DFT results

Crystal, Symmetry, Case, Theory, Substitutional energy [eV]
V2NAs, P63/mmc, "Sn substituting for V, 1 in 16", PET-OMAD-S (machine-learned potential), 5.20